{"formula": "Nb2AuC", "sg": "P63/mmc", "xc": "r2SCAN+rVV10", "formation energy per atom [eV atom⁻¹]": -0.48}
{"formula": "FH2Lu3Te3", "sg": "P-6m2", "xc": "r2SCAN+rVV10", "formation energy per atom [eV atom⁻¹]": -1.72}
{"formula": "Al4SiC4", "sg": "P63mc", "xc": "DFT-r2SCAN", "formation energy per atom [eV atom⁻¹]": -0.09}
{"formula": "Cs2MoSe4", "sg": "I41/a", "xc": "DFT-r2SCAN", "formation energy per atom [eV atom⁻¹]": -0.99}
{"formula": "BaCuS3Sm", "sg": "Cmcm", "xc": "DFT-r2SCAN", "formation energy per atom [eV atom⁻¹]": -1.97}
{"formula": "CoGe2Ta6", "sg": "I4/mcm", "xc": "DFT-PBE", "formation energy per atom [eV atom⁻¹]": -0.35}
{"formula": "Ho3IO8", "sg": "R-3m", "xc": "DFT-PBE", "formation energy per atom [eV atom⁻¹]": -2.33}
{"formula": "O6P2Sr5V2", "sg": "P63/mmc", "xc": "r2SCAN+U", "formation energy per atom [eV atom⁻¹]": -2.26}
{"formula": "FeRhS4", "sg": "P21/c", "xc": "DFT-r2SCAN", "formation energy per atom [eV atom⁻¹]": -0.48}
{"formula": "β-silver telluride", "measured": "formation enthalpy -36 kJ/mol (monoclinic, 298 K)", "xc": "r2SCAN+rVV10", "formation energy per atom [eV atom⁻¹]": -0.08}
{"formula": "CaCu2", "sg": "Imma", "xc": "DFT-PBEsol", "formation energy per atom [eV atom⁻¹]": -0.08}
{"formula": "NaVF6", "sg": "Fm-3m", "xc": "r2SCAN+U", "formation energy per atom [eV atom⁻¹]": -2.93}
{"formula": "As2SO4F4", "sg": "P-4", "xc": "r2SCAN+rVV10", "formation energy per atom [eV atom⁻¹]": -1.75}
{"formula": "β-NiO4U", "xc": "r2SCAN+U", "formation energy per atom [eV atom⁻¹]": -2.66}
{"formula": "Ba7BiCsGe3", "sg": "Pm", "xc": "r2SCAN+rVV10", "formation energy per atom [eV atom⁻¹]": -0.69}
{"formula": "Cl5MoTl3", "sg": "Cmcm", "xc": "r2SCAN+U+rVV10", "formation energy per atom [eV atom⁻¹]": -1.07}